With DFT (r2SCAN), we obtain for MgLu2IrO6 (space group R-3) a density of states within about 0.2 eV of the Fermi level of 0.444 states/eV per atom, a spin polarisation near the Fermi level of -91.64 % and a largest spin moment on one atom of 0.517 μB. Calculations on FeIr2Rh (space group I-4m2) (at 6 GPa) with LDA (VWN) yield a density of states within about 0.2 eV of the Fermi level of 1.158 states/eV per atom, a mean Fermi velocity of 3.561 10⁵ m/s, a spin polarisation near the Fermi level of -0.72 % and a largest spin moment on one atom of 2.315 μB. Calculations on WGeSi (space group C2/m) with HISS yield a density of states within about 0.2 eV of the Fermi level of 0.059 states/eV per atom. With DFT (r2SCAN), we obtain for LaRh2NiB (space group P4/mmm) a density of states within about 0.2 eV of the Fermi level of 0.165 states/eV per atom, a Drude plasma energy (mean over directions) of 2.853 eV, a Drude plasma energy (in the basal plane) of 3.123 eV, a Drude plasma energy (along c) of 2.219 eV, a resistivity times mean free path, ρλ (mean over directions) of 39.73 10⁻¹⁶ Ω m² and a resistivity times mean free path, ρλ (in the basal plane) of 33.98 10⁻¹⁶ Ω m².